Simulation summary

According to r2SCAN+rVV10, a single Mo adatom on one layer of pseudomorphic Au on Ru(0001) (remark: the added element's arrangement is assumed) has a nearest-neighbour distance to Au at the preferred adsorption site of 2.80 Å, an adatom z coordinate at its ground-state site, with the clean surface's topmost atom at z = 0 of 2.30 Å, a Bader charge at the most stable site of 0.60 e, an abs(μ_spin) on the adatom (Hirshfeld, lowest site) of 4.48 μ_B and a hcp−fcc hollow-site energy difference of 0.014 eV.